Q: What does DFT-r2SCAN give for GaAlInN3 (Cc, no. 9)?
A: The strong optical absorption onset E_onset at 10 μm⁻¹ is 3.328 eV, the power reflection coefficient at 589 nm is 18.97 %, the refractive index at a wavelength of 589 nm is 2.525, the refractive index at a wavelength of 193 nm is 2.466 and the imaginary part of the refractive index at 193 nm is 1.236.